First-principles data

Crystal, Case, Method, Remark, "Change in n-type Schottky barrier height, ΔSBH_n (positive with rising EWF) [eV]"
"interstitial nitrogen in a stack of a-HfO2 and a-SiO2 between (001)-oriented TiN electrodes, enriched by 1.7 O atoms per nm²", "in the electrode's outer plane at interface 2 (with the amorphous SiO2), 8.6×10¹³ per cm²", DFT (r2SCAN), one site in one model; only its sign was checked against measurements, 0.06
substitutional Ge_Hf in a Mo(110)/m-HfO2(010)/Mo(110) stack with 5.6 excess O atoms per nm², "2.8 Å from the electrode's outer plane at interface 1, at a site bonded to 7 O, 9.4×10¹³ per cm²", DFT (r2SCAN), one site in one model; includes another atom's leaving its site; another form of the defect shifts it differently; only its sign was checked against measurements, 0.37